First-principles data

[HSE06 on r2SCAN geometries] amorphous Ga-Zn mixed oxide with a molar Ga-to-Zn ratio of 5:1, O atom (bonded to 3 Ga and 1 Zn at 1.87 to 2.18 Å), quenched, defect-free, sample ID 5 (remark: such values missed their lab check; a learned potential made the glass): electric quadrupole coupling constant C_Q of the O-17 nucleus = -2.98 MHz
[LAK on r2SCAN geometries] amorphous In-Ga-Zn oxide (In:Ga:Zn = 3:2:1), O atom (bonded to 2 In and 1 Ga; 3.46 Å from the defect) at interstitial H (charge -1; as a hydroxyl; nearest metals Ga at 2.3 Å, In at 2.3 Å, In at 2.6 Å, In at 2.9 Å and Ga at 2.9 Å) (remark: such values missed their lab check; a learned potential made the glass; it may ionize in a larger cell; metals trap two of the electrons, and in HSE06 such forms are almost never as stable as charge +1): electric quadrupole coupling constant C_Q of the O-17 nucleus = 4.49 MHz
[DFT-r2SCAN] amorphous In-Ga mixed oxide with a molar In-to-Ga ratio of 1:2, O atom (bonded to 1 In and 2 Ga at 1.84 to 2.13 Å), quenched, defect-free, sample ID 6 (remark: such values missed their lab check; a learned potential made the glass): electric quadrupole coupling constant C_Q of the O-17 nucleus = 5.19 MHz, η_Q = 0.31